Task: estimate the r2SCAN+rVV10 result for GaN(0001) with three F for every four top Ga atoms, after adsorption of 1.0 HF per nm² (1.05 nm² surface cell) (remark: from a provisional projection; the polar slab has an unscreened field).
Answer: average F–Ga ICOHP of added F bonded to 3 Ga -2.64 eV and ICOBI_avg (F–Ga) for added F with 3 F–Ga bonds 0.25